First-principles data

[r2SCAN on r2SCAN+rVV10 geometries] amorphous HfO2 with 6.7 F per nm², surface Hf atom (bonded to 3 O and 4 F, and to N of the adsorbate; 2.7 Å below the adsorbate-free surface's top heavy atom) beside intact adsorbed aniline, coverage 0.84 per nm² (remark: one small patch, and a learned potential made the glass; the surface is metastable, as it has a lower form): ground-state QTAIM charge of Hf = 2.70 e, net Bader charge of the core-ionized hafnium atom, core-hole charge included = 2.85 e
[HSE06 on r2SCAN geometries] slab of Si₀.₅Ge₀.₅(100)-(2×1) with each dimer atom capped by a single H and HCl subsequently added at an areal density of 1.6 nm⁻², recoil ejection of Cl from the surface, kick along the outward normal to the Cl atom, which has 1 Cl-Si bond to the surface and is outermost, 1.22 nm² cell at 0 K (remark: not checked against measurements): energy cost of removing a neutral chlorine atom with all atomic positions fixed = 4.14 eV
[HSE06 hybrid DFT] c-boron nitride, Zn interstitial, in the lowest form on its migration path (remark: a rival form or path lies close; not checked against measurements): lowest of the three principal elastic dipole components, charge +2, Fermi level pinned to the VBM (positive = lattice dilation) = 30.7 eV, intermediate principal double-force moment of the defect (elastic dipole, positive = expansive), charge +2, Fermi level at the top of the valence band = 42.8 eV, highest elastic dipole principal value for the defect with charge +2, Fermi level at the top of the valence band (expansion positive) = 44.7 eV
[TASK on r2SCAN+rVV10 geometries] MoN/o-HfO₂/MoN stack in short circuit ((111)-oriented Pca2_1 film, N-terminated (0001) electrodes), 6 cation planes thick, NiAs-type MoN strained to fit the film, abrupt single-domain model, polarization counted from cubic fluorite (remark: the same calculation in HSE06 missed its lab check; the electrode is strained by up to 5.9%; an electrode reconstructed): Schottky barrier for electrons ΦBn (P away from the contact) = 4.11 eV, n-type Schottky barrier with polarisation pointing towards the interface = 3.83 eV, hole barrier Φh at the interface with negative bound polarization charge = 1.68 eV, hole barrier Φh at the interface with positive bound polarization charge = 1.96 eV
[DD-RSH-CAM] CuAu-I GaAlAs₂, substitutional Au impurity at the Ga site, an ordered alloy (remark: spin-orbit coupling matters here, and is left out; less sure for a partly filled d or f shell): (1+/0) thermodynamic transition level above the valence band edge = 0.34 eV, (1+/0) thermodynamic transition level below the conduction band edge = 1.70 eV, (0/1-) thermodynamic transition level above the valence band edge = 0.59 eV, (0/1-) thermodynamic transition level below the conduction band edge = 1.45 eV, (1-/2-) thermodynamic transition level above the valence band edge = 1.02 eV, (1-/2-) thermodynamic transition level below the conduction band edge = 1.02 eV
[PBEsol at r2SCAN's lattice] 4H-silicon carbide, native Si interstitial, 4H polytype, charge -2, C1 symmetry (remark: further local modes may be missing): average distance between the defect Si atom and 2 neighboring C atoms = 1.861 Å
[rev-vdW-DF2] Ti adatom on a free-standing 1H-TaS₂ monolayer containing a single top-layer S vacancy, where it lands from above: QTAIM charge of Ti = 1.33 e, m_Hirshfeld(Ti) = 0.00 μB, total magnetization = 0 μB, minimum Ti–S separation = 2.25 Å, minimum Ti–Ta separation = 2.94 Å
[rev-vdW-DF2//r2SCAN+rVV10] SiH3Cl adsorbed on Si(100)-(2×1), with one OH and one H on each dimer, and every OH on the same side of the row, coverage 0.85 per nm², intact (remark: not checked against measurements): E_slab+ads − E_slab − E_ads,free = -0.39 eV